At the RPBE on r²SCAN geometries level, La on Al's site in CuAl2 (I4/mcm) (rich limits set by the pure elements or spontaneous vacancies, ignoring other compounds) (remark: not checked against measurements) shows a La impurity formation energy in the Cu-rich limit, referenced to bulk La of -0.33 eV and a La impurity formation energy in the Al-rich limit, referenced to bulk La of -0.10 eV.
At the harmonic transition-state theory on r²SCAN+rVV10//rev-vdW-DF2 level, AlCl2_ads → AlCl_ads + Cl_ads on aluminum-terminated Ni2Al3(10-11) (remark: the same calculation in rev-vdW-DF2 missed its lab check on barriers) shows a log10 of the forward rate coefficient in s⁻¹ at 200 °C of 11.5, a log10 of the forward rate coefficient in s⁻¹ at 300 °C of 11.7, a log10 of the forward rate coefficient in s⁻¹ at 400 °C of 11.8 and a 300 °C reverse rate constant per site at unit coverages, log10(k/s⁻¹) of 6.3.
According to harmonic transition-state theory on rev-vdW-DF2, PH2(a) → PH(a) + H(a) on RuAl(110)-Al/Ru (remark: this method missed its lab check on barriers; the saddle is mainly another motion than the bond's breaking) has a log10 of the forward rate coefficient in s⁻¹ at 200 °C of 9.1, a log10 of the forward rate coefficient in s⁻¹ at 300 °C of 9.8, a log10 of the forward rate coefficient in s⁻¹ at 400 °C of 10.3 and a 300 °C reverse rate constant per site at unit coverages, log10(k/s⁻¹) of 5.9.
According to r²SCAN+rVV10//rev-vdW-DF2, the reaction Al(CH3CH(CH2)CH3)3* → Al(CH3CH(CH2)CH3)2* + CH3CH(CH2)CH3* on Al/Sc-terminated Al3Sc(111) precovered with 15.3 Al per nm² (2.03 nm² cell) (remark: the same calculation in rev-vdW-DF2 missed its lab check on clean surfaces' barriers; the surface itself rearranges; an adsorbed state may be short-lived; the layer rearranges into a higher form than its reference, and a lower one may exist; no saddle, as the path falls straight to the products; the top lies below the separated reactants or products) has a proposed-path barrier height above the adsorbed initial state of -0.03 eV.
At the ωB97M-V//ωB97X-D3(BJ) level, the gas-phase dissociation Si(OMe)3(Me-amd)⁻ → Si(OMe)2(Me-amd)⁻ (rearranged) + OCH3 (Me-amd: N,N'-dimethylacetamidinato) (remark: not checked against measurements; the ion is at best metastable; a dipole-bound anion wouldn't show in this basis) shows an energy of dissociation at 0 K of 3.23 eV.
According to RPBE on rescaled r²SCAN geometries, a substrate-free layer, 1.19 nm thick, parallel to the (10-10) plane of rhenium (P63/mmc, #194) (10 atomic layers, both faces Re-terminated and cut 0.80 Å above the next layer) (remark: this method missed its lab check on elements' work functions) has an electron work function of 4.55 eV.
At the r²SCAN level, cleavage fracture on a (10-10) plane decorated with Si_Al substitutional defects in aluminum nitride (P63mc, #186) (wurtzite structure, 1.62 Si per nm² or 1 per 4 primitive cells of the plane, neutral cell, cut between atomic planes 1.79 Å apart, with Al and N outermost on both sides) shows a cohesive stress at a rigid separation of 2.2 Å of 5.26 GPa.
At the optB88-vdW//rev-vdW-DF2 level, an adlayer of Me-amd on Al/Cu-terminated η2-CuAl(001) (axes b < c < a) (1.23 nm² cell, Me-amd: N,N'-dimethylacetamidinate) (remark: not checked against measurements) shows an adsorbate formation energy, averaged over all adsorbates at 0.8/nm², with respect to CH4(g), NH3(g) and H2(g) of 1.89 eV, an adsorbate formation energy, averaged over all adsorbates at 1.6/nm², with respect to CH4(g), NH3(g) and H2(g) of 1.94 eV, an adsorbate formation energy, averaged over all adsorbates at 2.4/nm², with respect to CH4(g), NH3(g) and H2(g) of 1.99 eV, an adsorbate formation energy, averaged over all adsorbates at 3.2/nm², with respect to CH4(g), NH3(g) and H2(g) of 2.21 eV and an adsorbate formation energy, averaged over all adsorbates at 4.1/nm², with respect to CH4(g), NH3(g) and H2(g) of 2.77 eV.